Simulation summary

r2SCAN+rVV10 predicts that a Ba3Bi4In4(011) slab [Immm, #71] has a work function of 2.9 eV. DFT-r2SCAN gives a Co2Er2Sn(010) slab [Cmmm, #65] a work function of 4.1 eV. DFT-PBEsol gives a MoTe(10-10) slab [P63/m, #176] a work function of 4.9 eV. DFT-r2SCAN gives a CaC2-type yttrium dicarbide(110) slab a work function of 2.4 eV. r2SCAN+rVV10 predicts that a Si2ThW(110) slab [Pnma, #62] has a work function of 3.8 eV. r2SCAN+rVV10 predicts that an orthorhombic molybdenum monoboride(130) slab has a work function of 4.8 eV. DFT-r2SCAN predicts that a NiPt3Si4(210) slab [P21/m, #11] (spin-paired calculation) has a work function of 5.2 eV. DFT-r2SCAN predicts that the (01-15) surface of Hf3TiN4 [R-3m] has a work function of 3.0 eV.